First-principles data

* Ag2CdSnSeS3 in Cm, monoclinic: a learned potential, harmonic, on a structure that the potential relaxed and DFT didn't wavenumber of the lowest-lying q = 0 optical phonon computed with an ML potential (negative for an unstable mode) 30 cm⁻¹, maximum phonon frequency at Γ from a machine-learned interatomic potential (no NAC) 353 cm⁻¹, lowest cell-doubling zone-boundary phonon frequency (MLIP, imaginary modes shown as negative) 17 cm⁻¹, wavenumber of the largest imaginary mode from a machine-learned force field (written as negative, 0 if absent) 0 cm⁻¹, maximum phonon frequency (machine-learning potential) 371 cm⁻¹, average vibrational frequency calculated with a machine-learned force field 164 cm⁻¹
* Sc5Ge3 in P6_3/mcm, hexagonal, element: Sc: a learned potential, harmonic, on a structure that the potential relaxed and DFT didn't wavenumber of the lowest-lying q = 0 optical phonon computed with an ML potential (negative for an unstable mode) 64 cm⁻¹, maximum phonon frequency at Γ from a machine-learned interatomic potential (no NAC) 326 cm⁻¹, lowest cell-doubling zone-boundary phonon frequency (MLIP, imaginary modes shown as negative) 71 cm⁻¹, wavenumber of the largest imaginary mode from a machine-learned force field (written as negative, 0 if absent) 0 cm⁻¹, maximum phonon frequency (machine-learning potential) 326 cm⁻¹, average vibrational frequency calculated with a machine-learned force field 187 cm⁻¹
* CsHg2I5 in P2_1/m, monoclinic: a learned potential, harmonic, on a structure that the potential relaxed and DFT didn't wavenumber of the lowest-lying q = 0 optical phonon computed with an ML potential (negative for an unstable mode) -11 cm⁻¹, maximum phonon frequency at Γ from a machine-learned interatomic potential (no NAC) 210 cm⁻¹, lowest cell-doubling zone-boundary phonon frequency (MLIP, imaginary modes shown as negative) -12 cm⁻¹, wavenumber of the largest imaginary mode from a machine-learned force field (written as negative, 0 if absent) -12 cm⁻¹, maximum phonon frequency (machine-learning potential) 216 cm⁻¹
* CrTiSbO6 in P-42_1m, tetragonal: a learned potential, harmonic, on a structure that the potential relaxed and DFT didn't wavenumber of the lowest-lying q = 0 optical phonon computed with an ML potential (negative for an unstable mode) 114 cm⁻¹, maximum phonon frequency at Γ from a machine-learned interatomic potential (no NAC) 830 cm⁻¹, lowest cell-doubling zone-boundary phonon frequency (MLIP, imaginary modes shown as negative) 72 cm⁻¹, wavenumber of the largest imaginary mode from a machine-learned force field (written as negative, 0 if absent) 0 cm⁻¹, maximum phonon frequency (machine-learning potential) 857 cm⁻¹, average vibrational frequency calculated with a machine-learned force field 421 cm⁻¹
* MgTi4N5 in Immm, orthorhombic: a learned potential, harmonic, on a structure that the potential relaxed and DFT didn't wavenumber of the lowest-lying q = 0 optical phonon computed with an ML potential (negative for an unstable mode) 173 cm⁻¹, maximum phonon frequency at Γ from a machine-learned interatomic potential (no NAC) 624 cm⁻¹, lowest cell-doubling zone-boundary phonon frequency (MLIP, imaginary modes shown as negative) 47 cm⁻¹, wavenumber of the largest imaginary mode from a machine-learned force field (written as negative, 0 if absent) 0 cm⁻¹, maximum phonon frequency (machine-learning potential) 668 cm⁻¹, average vibrational frequency calculated with a machine-learned force field 414 cm⁻¹
* LaCdAl in C2/m, monoclinic: a learned potential, harmonic, on a structure that the potential relaxed and DFT didn't wavenumber of the lowest-lying q = 0 optical phonon computed with an ML potential (negative for an unstable mode) 54 cm⁻¹, maximum phonon frequency at Γ from a machine-learned interatomic potential (no NAC) 320 cm⁻¹, lowest cell-doubling zone-boundary phonon frequency (MLIP, imaginary modes shown as negative) 44 cm⁻¹, wavenumber of the largest imaginary mode from a machine-learned force field (written as negative, 0 if absent) 0 cm⁻¹, maximum phonon frequency (machine-learning potential) 323 cm⁻¹, average vibrational frequency calculated with a machine-learned force field 138 cm⁻¹
* Ni2Mn3O8 in Pmn21: a learned potential, harmonic, on a structure that the potential relaxed and DFT didn't wavenumber of the lowest-lying q = 0 optical phonon computed with an ML potential (negative for an unstable mode) 66 cm⁻¹, maximum phonon frequency at Γ from a machine-learned interatomic potential (no NAC) 722 cm⁻¹, lowest cell-doubling zone-boundary phonon frequency (MLIP, imaginary modes shown as negative) 44 cm⁻¹, wavenumber of the largest imaginary mode from a machine-learned force field (written as negative, 0 if absent) 0 cm⁻¹, maximum phonon frequency (machine-learning potential) 729 cm⁻¹, average vibrational frequency calculated with a machine-learned force field 411 cm⁻¹
* ordered AgIn0.5Al0.5Se2 in I-4, tetragonal: a learned potential, harmonic, on a structure that the potential relaxed and DFT didn't wavenumber of the lowest-lying q = 0 optical phonon computed with an ML potential (negative for an unstable mode) 25 cm⁻¹, maximum phonon frequency at Γ from a machine-learned interatomic potential (no NAC) 362 cm⁻¹, lowest cell-doubling zone-boundary phonon frequency (MLIP, imaginary modes shown as negative) 24 cm⁻¹, wavenumber of the largest imaginary mode from a machine-learned force field (written as negative, 0 if absent) 0 cm⁻¹, maximum phonon frequency (machine-learning potential) 382 cm⁻¹, average vibrational frequency calculated with a machine-learned force field 153 cm⁻¹